LAK on r2SCAN geometries predicts that an O atom (bonded to 2 In and 2 Zn; 3.48 Å from the defect) at an O vacancy (charge +2; the missing O was bonded to 2 In, 1 Ga and 1 Zn; nearest metals In at 2.3 Å, In at 2.3 Å, Zn at 2.5 Å, Ga at 2.9 Å and Ga at 3.2 Å) in a-InGaZnO4 (remark: such values missed their lab check; a learned potential made the glass; the sign means little, as η is near 1) has an electric quadrupole coupling constant C_Q of the O-17 nucleus of 1.43 MHz.